DFT results

Task: estimate the r²SCAN+rVV10 result for monoclinic BiNbO$_3$ in P2$_1$/c.
Answer: magnetic moment 0.00 Bohr magnetons per atom